DFT results

PW6B95-D3(BJ)//ωB97X-D3(BJ) run on gas-phase ligand exchange Ru(C2H5)Cp(CO)2 + AlI3 → RuCpI(CO)2 + Al(C2H5)I2 (remark: not checked against measurements) finished: reaction enthalpy at 298 K = -8.2 kJ/mol
rev-vdW-DF2//PBE0-D3(BJ) run on the gas-phase reaction SiI3OC(CH3)(CHC(CH3)(O)) → CH3C(O)CHCCH2 + SiI3OH (remark: not checked against measurements) finished: reaction enthalpy at 298 K = 136.4 kJ/mol
PW6B95-D3(BJ)//ωB97X-D3(BJ) run on the gas-phase addition CrO2Cl2 + H2 → Cr(OH)2Cl2 (remark: not checked against measurements) finished: reaction enthalpy at 298 K = -253.8 kJ/mol
PBE0-D3(BJ) run on the gas-phase reaction AsH3 → AsH + H2 (remark: not checked against measurements) finished: reaction enthalpy at 298 K = 170.8 kJ/mol, reaction entropy at 298 K and 1 bar = 116 J/(mol K)
ωB97M-V//PBE0-D3(BJ) run on gas-phase reaction Ru(cymene)(tmm) → Ru(cymene) + tmm, cymene: p-cymene, tmm: trimethylenemethane (remark: not checked against measurements; unsure, as CCSD(T) disagrees; a species has a lower, rearranged form) finished: reaction enthalpy at 298 K = 485.8 kJ/mol
r2SCAN+rVV10//PBE0-D3(BJ) run on gas-phase reaction SiF2I2 → SiF2 + I2 (remark: not checked against measurements) finished: reaction enthalpy at 298 K = 301.5 kJ/mol
RPBE//PBE0-D3(BJ) run on gas-phase reaction Al(N(CH3)2)Br2 → AlHBr2 + CH3NCH2 (remark: not checked against measurements) finished: reaction enthalpy at 298 K = 141.1 kJ/mol
PBE0-D3(BJ) run on gas-phase reaction SeH(NHMe) → SeH2 + HN=CH2 (remark: not checked against measurements) finished: reaction enthalpy at 298 K = 40.2 kJ/mol, reaction entropy at 298 K and 1 bar = 148 J/(mol K)
ωB97M(2)//PBE0-D3(BJ) run on gas-phase reaction Co(CO)3(NO) → Co(CO)2(NO) + CO (remark: the same calculation in ωB97M-V missed its lab check; far from the other functionals) finished: reaction enthalpy at 298 K = 267.2 kJ/mol
ωB97M-V//PBE0-D3(BJ) run on gas-phase reaction Te(NMe2)2 → TeH(NMe2) + MeN=CH2 (remark: not checked against measurements) finished: reaction enthalpy at 298 K = 68.5 kJ/mol, Gibbs energy of reaction at 298 K and 1 bar = 16 kJ/mol, Gibbs energy of reaction at 500 K and 1 bar = -22 kJ/mol, Gibbs energy of reaction at 700 K and 1 bar = -60 kJ/mol
PBE0-D3(BJ) run on gas-phase reaction TaCl5 → TaCl4 + Cl finished: reaction enthalpy at 298 K = 352.0 kJ/mol, reaction entropy at 298 K and 1 bar = 149 J/(mol K)
ωB97M(2)//PBE0-D3(BJ) run on gas-phase reaction CH3C(O)CHO → CH3CO + HCO (remark: not checked against measurements) finished: reaction enthalpy at 298 K = 301.6 kJ/mol
r2SCAN-D4//PBE0-D3(BJ) run on gas-phase reaction Ge(OMe)4 + NH3 → Ge(NH2)(OMe)3 + MeOH (remark: not checked against measurements) finished: reaction enthalpy at 298 K = 24.3 kJ/mol
r2SCAN-D4//PBE0-D3(BJ) run on gas-phase reaction Al(iPr-amd)(C2H5)2 → Al(C2H5)2 + iPr-amd, iPr-amd: N,N'-diisopropylacetamidinate (remark: not checked against measurements) finished: reaction enthalpy at 298 K = 487.2 kJ/mol
CCSD(T)//ωB97X-D3(BJ) run on gas-phase reaction MoF6 + SiH(NH2)3 → MoHF5 + SiF(NH2)3, second reactant: a molecular model of a hydride on nitride; surface modeled: silicon nitride (remark: not checked against measurements) finished: reaction enthalpy at 298 K = -58.7 kJ/mol
PBE0-D3(BJ) run on gas-phase reaction In(hfac) + H2O → In(OH) + Hhfac, hfac: hexafluoroacetylacetonato (remark: not checked against measurements) finished: reaction enthalpy at 298 K = 93.8 kJ/mol, reaction entropy at 298 K and 1 bar = 23 J/(mol K)
ωB97M(2)//PBE0-D3(BJ) run on the gas-phase reaction Sb(OEt)3 → Sb(OH)(OEt)2 + C2H4 (remark: not checked against measurements) finished: reaction enthalpy at 298 K = 56.1 kJ/mol
PBE0-D3(BJ) run on gas-phase reaction InMe2(nBu) → InHMe2 + C4H8, C4H8: 1-butene (remark: not checked against measurements) finished: reaction enthalpy at 298 K = 102.8 kJ/mol, reaction entropy at 298 K and 1 bar = 155 J/(mol K)
PBE0-D3(BJ)//ωB97X-D3(BJ) run on the gas-phase protolysis SiH2Cl2 + HI → SiHCl2I + H2 finished: reaction enthalpy at 298 K = -65.6 kJ/mol
ωB97M(2)//PBE0-D3(BJ) run on the gas-phase reaction Si(CH3)3(N(C(CH3)(NCH3))(CH3)) → Si(CH3)3(N(C(CH3)(N))(CH3)) + CH3 finished: reaction enthalpy at 298 K = 326.4 kJ/mol
RPBE//PBE0-D3(BJ) run on gas-phase reaction RuOF4 → RuOF3 + F (remark: not checked against measurements) finished: reaction enthalpy at 298 K = 306.2 kJ/mol
r2SCAN-D4//PBE0-D3(BJ) run on gas-phase reaction MoF4 + SiH4 → MoHF3 + SiH3F (remark: not checked against measurements) finished: reaction enthalpy at 298 K = -37.7 kJ/mol
PBE0-D3(BJ) run on gas-phase reaction CH2CHCHCCCH2 → CH2CCHCCCH2 + H (remark: not checked against measurements) finished: reaction enthalpy at 298 K = 366.9 kJ/mol, reaction entropy at 298 K and 1 bar = 125 J/(mol K)
ωB97M(2)//PBE0-D3(BJ) run on gas-phase reaction La(OtBu)3 → La(OH)(OtBu)2 + Me2C=CH2 (remark: not checked against measurements) finished: reaction enthalpy at 298 K = 71.1 kJ/mol